Simulation summary

Ti4NbN4 (I4/m) (spin-orbit: if heavy) was studied in linear response in r²SCAN, where its λep equals 0.51. Within linear response in r²SCAN, Ti4NbO5 (C2/m) (spin-orbit: if heavy) is found to have a λep of 0.83. Sc4ZrC2N3 (R-3m) (spin-orbit: if heavy) was studied in linear response in r²SCAN, where its λep equals 0.26. Within linear response in PBEsol, Li3Nb7Pd2 (P4/mmm) is found to have a λep of 0.65. CuBe2 (I4/mmm) (spin-orbit: if heavy) was studied in linear response in r²SCAN, where its λep equals 0.30. Within linear response in r²SCAN, Zr3GeN2 (P6_3/mmc) is found to have a λep of 0.57. Within linear response in r²SCAN, MgAl2 (Fd-3m) is found to have a λep of 0.42. ScZrP2 (P4/mmm) (spin-orbit: if heavy) was studied in linear response in r²SCAN, where its λep equals 0.38. Within linear response in PBEsol, PdPb3Bi2 (P4/nmm) is found to have a λep of 1.02. BaZnGe3 (I4mm) was studied in linear response in r²SCAN, where its λep equals 0.59. Within linear response in r²SCAN, Cu (Fm-3m) is found to have a λep of 0.13. Experimentally, it has an electron–phonon coupling constant of 0.08 (femtosecond pump-probe reflectivity). Ca2Mg3In (R-3m) was studied in linear response in r²SCAN, where its λep equals 0.31.